formula; space group; case; functional; volume strain εV [%]
CaInNH2; P-6m2; at 1 GPa; rev-vdW-DF2; -7.221
hexagonal B2NP; P-6m2, No. 187; under 6 GPa pressure; PBE+D3(BJ); -11.81
hcp Cd; P63/mmc; at 6 GPa; PBEsol; -7.716
trigonal CuGaOTe; P3m1, No. 156; under 1.5 GPa pressure; PBEsol; -2.000
SnGe; I-4m2; at 2 GPa; PBEsol; -2.736
PbSnSeTe; P4/mmm; at 4 GPa; LDA; -6.313
tetragonal SrCaRu2O6; I-42m, No. 121; under 12 GPa pressure; PBEsol; -5.583
rhombohedral Ge2BiSbTe5; R3m, No. 160; under 3 GPa pressure; rev-vdW-DF2; -7.032
4H-SiC; P63mc, No. 186; under 7.5 GPa pressure; PBEsol; -3.120
Zn5S4Se; R3m; at 3 GPa; PBEsol; -3.551
rhombohedral ScAlO3; R-3c, No. 167; under 10 GPa pressure; PBEsol; -4.435
4H-Ge; -; under 6 GPa pressure; PBE; -8.018
rhombohedral AgCuPdSn; R3m, No. 160; under 3 GPa pressure; r2SCAN; -2.304
tetragonal AgCu2AuSn2; I4mm, No. 107; under 4.5 GPa pressure; PBEsol; -4.092
rhombohedral Ti2NbTa2C5; R3m, No. 160; under 3 GPa pressure; r2SCAN; -0.977
tetragonal Sr2TaSnO6; P4/mmm, No. 123; under 3 GPa pressure; PBE; -2.340